Simulation summary

Compound	Case	Theory	Remark	Result
GeO₂/Ge(001) stack	Ge atom (bonded to 3 O at 1.88 to 1.92 Å; 1.6 Å from the defect's centre; 5.1 Å into the amorphous GeO2 from the interface) at an O vacancy (charge 0; 4.9 Å into the amorphous GeO2 from the interface) in a stack	r²SCAN ΔSCF on HSE06 geometries	atoms' shifts narrowly missed their lab check; one small model of the interface; atoms move off their sites; includes this model's interface dipole	Ge 2p binding energy minus its mean over interior atoms of the germanium without the defect 0.02 eV
hexagonal GeO₂	substitutional Hf impurity at the Ge site paired with an interstitial H atom, charge +1, atom: Ge with 4 O at 1.72 to 1.83 Å, 2.3 Å from the defect	PBEsol ΔSCF on r²SCAN geometries	such values missed their lab check	Ge 2p core-level binding energy shift from the defect-free crystal 1.09 eV
2H-AlN	substitutional Ge impurity at the Al site paired with a vacant N site, charge -2, atom: Ge with 3 N at 2.34 to 2.86 Å and 4 Al at 2.36 to 2.89 Å, part of the defect	r²SCAN ΔSCF	such values missed their lab check	Ge 2p core-level binding energy shift relative to substitutional Ge on the Al site in charge state +1 -4.55 eV; initial-state contribution to the Ge 2p core-level shift relative to substitutional Ge on the Al site in charge state +1 -3.70 eV; final-state contribution to the Ge 2p core-level shift relative to Ge on the Al site in charge state +1 -0.85 eV
alpha-Ge	Pd substitutional, at the measured lattice, charge -2, atom: Ge with 1 Pd at 2.38 Å and 3 Ge at 2.43 to 2.46 Å, 2.4 Å from the defect	HSE06 ΔSCF on r²SCAN geometries	such values missed their lab check; the ground state's spin is unsure; one k-point can split like atoms by about 0.3 eV	Ge 2p core-level binding energy shift from the defect-free crystal -1.08 eV